First-principles data

SiTaZr, (001)-cut slab, ~7 Å thick, indexed on the ordered crystal's axes, outermost Zr replaced by Ti | mBEEF | work function: 3.9 eV